r2SCAN predicts that Co substituting for Cu in La3Cu [Pnma] (12.5% Co) has a density of states within about 0.4 eV of the Fermi level of 1.175 states/eV per atom.

HSE03 gives Ag2Mg3Rh [P-3m1, trigonal] a density of states within about 0.4 eV of the Fermi level of 0.274 states/eV per atom.

When Fe3Si (Fm-3m) is measured, the ordered moment is 2.2 μB (DO3, for Fe, Fe [B] site, 8 Fe neighbours). r2SCAN predicts that Fe3Si [Fm-3m] has a density of states within about 0.4 eV of the Fermi level of 0.746 states/eV per atom, a spin polarisation near the Fermi level of -43.47 % and a largest spin moment on one atom of 2.659 μB.

PBEsol gives neutral Ni on the Al site in AlNiRu2Ti2 [P3m1, trigonal] (36-atom cell) a density of states within about 0.4 eV of the Fermi level of 0.665 states/eV per atom.

r2SCAN gives Cs2IrClBr5 [I4mm] a density of states within about 0.4 eV of the Fermi level of 0.575 states/eV per atom, a spin polarisation near the Fermi level of -53.85 % and a largest spin moment on one atom of 0.608 μB.

BEEF-vdW gives a neutral Y vacancy in YCo3Cu2 [P6/mmm] (36-atom cell) a density of states within about 0.4 eV of the Fermi level of 0.904 states/eV per atom, a spin polarisation near the Fermi level of -57.57 %, a net spin moment of the cell of 23.63 μB and a largest spin moment on one atom of 1.501 μB.

mBEEF predicts that Al3Ru5Ta2 [P-1, triclinic] has a density of states within about 0.4 eV of the Fermi level of 0.380 states/eV per atom.

HSE06 gives NbTaVW9 [Imm2, orthorhombic] a density of states within about 0.4 eV of the Fermi level of 0.342 states/eV per atom.

v2-sregTM gives neutral In on the Zr site in Al2InZr [I-4m2, tetragonal] (36-atom cell) a density of states within about 0.4 eV of the Fermi level of 0.346 states/eV per atom.

r2SCAN gives ordered Nb2Se1.5S1.5 [Pm, monoclinic] a density of states within about 0.4 eV of the Fermi level of 0.462 states/eV per atom, a shear modulus (Hill average) of 45.41 GPa, a Young's modulus (Hill average) of 113.9 GPa, a Poisson's ratio (Hill average) of 0.254, a longitudinal speed of sound in a polycrystal of 4.788 km/s and a transverse speed of sound in a polycrystal of 2.748 km/s.

PBEsol gives Ti substituting for Mn in Mn2Pd6Sn [P-1] (1 in 8) a density of states within about 0.4 eV of the Fermi level of 0.568 states/eV per atom, a spin polarisation near the Fermi level of -0.95 %, a net spin moment of the cell of 3.897 μB and a largest spin moment on one atom of 3.794 μB.

PBEsol predicts that BaP2V2 [I4/mmm, tetragonal] has a density of states within about 0.4 eV of the Fermi level of 0.653 states/eV per atom.

HSE06 gives a B-on-Si substitution (site 1 of 4) in ordered W0.5Mo0.5Si2C3 [P3m1, trigonal] (1 in 16) a density of states within about 0.4 eV of the Fermi level of 0.208 states/eV per atom.

r2SCAN gives AuGa2RhSr [Cmme, orthorhombic] a density of states within about 0.4 eV of the Fermi level of 0.375 states/eV per atom.

r2SCAN+SOC predicts that a neutral Hf vacancy (site 3 of 4) in Hf3TiC2N2 [C2/m] (48-atom cell) has a density of states within about 0.4 eV of the Fermi level of 0.226 states/eV per atom.

TASK predicts that an As-on-Al substitution in Heusler AlNbRu2 (1 in 8) has a density of states within about 0.4 eV of the Fermi level of 0.531 states/eV per atom.

r2SCAN+SOC predicts that In3LaMgSr3 [R3m, rhombohedral] has a density of states within about 0.4 eV of the Fermi level of 0.608 states/eV per atom.

PBEsol gives nickel cobaltite [I4_1/amd, tetragonal] a density of states within about 0.4 eV of the Fermi level of 0.619 states/eV per atom, a spin polarisation near the Fermi level of -55.25 % and a largest spin moment on one atom of 1.211 μB.

r2SCAN predicts that Sb3Sc4Te [Cmmm, orthorhombic] has a density of states within about 0.4 eV of the Fermi level of 0.342 states/eV per atom.

PBEsol gives Ca substituting for Mg (next to 1 Mg, 9 Ni, 3 Rh and 3 Y) in Mg3YRhNi7 [Cm] (1 in 9) a density of states within about 0.4 eV of the Fermi level of 0.914 states/eV per atom.

rVV10 gives a Sb-on-In substitution (site 1 of 2) in In3Te4 [R-3m, rhombohedral] (1 in 12) a density of states within about 0.4 eV of the Fermi level of 0.346 states/eV per atom.

LDA predicts that BiSY [P4/nmm, tetragonal] (remark: doubtful) has a density of states within about 0.4 eV of the Fermi level of 0.148 states/eV per atom.

HSE06 predicts that a Sb-on-Nb substitution in C2N2NbZr3 [P-6m2, hexagonal] (1 in 4) has a density of states within about 0.4 eV of the Fermi level of 0.266 states/eV per atom.

LDA predicts that a Sc-on-Co substitution in CsCl-type CoFe (12.5% Sc) has a density of states within about 0.4 eV of the Fermi level of 1.018 states/eV per atom, a spin polarisation near the Fermi level of -59.69 %, a net spin moment of the cell of 31.55 μB and a largest spin moment on one atom of 2.521 μB.

HSE06 predicts that neutral Sr on the La site (next to 1 La, 12 Rh and 3 Sr) in La3Rh8Sr [R3m, rhombohedral] (36-atom cell) has a density of states within about 0.4 eV of the Fermi level of 0.502 states/eV per atom.

r2SCAN+SOC predicts that HfPt6Sc [P4/mmm, tetragonal] has a density of states within about 0.4 eV of the Fermi level of 0.448 states/eV per atom.

AM05 gives a Ga-on-Sn substitution (site 1 of 3) in PdSn5 [Fmmm, orthorhombic] (1 in 20) a density of states within about 0.4 eV of the Fermi level of 0.430 states/eV per atom.

r2SCAN+SOC gives a Sn-on-In substitution (site 1 of 2) in Au12CuIn3 [P4/mmm, tetragonal] (1 in 6) a density of states within about 0.4 eV of the Fermi level of 0.321 states/eV per atom.

HSE03 predicts that a Cs-on-Ra substitution in As3Ra [C2/m, monoclinic] (1 in 8) has a density of states within about 0.4 eV of the Fermi level of 0.107 states/eV per atom.

HSE06 gives a Zr-on-Cu substitution in rhombohedral CuLaO3 (1 in 8) (remark: doubtful: a missing or small moment may come from starting with too little spin, or none) a density of states within about 0.4 eV of the Fermi level of 0.097 states/eV per atom.

LDA gives ordered Ta0.5Nb0.5WCo6 [P3m1, trigonal] a density of states within about 0.4 eV of the Fermi level of 0.951 states/eV per atom.

AM05 predicts that Al3IrTi2 [P6_3/mmc, hexagonal] has a density of states within about 0.4 eV of the Fermi level of 0.968 states/eV per atom, a spin polarisation near the Fermi level of -0.54 % and a largest spin moment on one atom of 0.330 μB.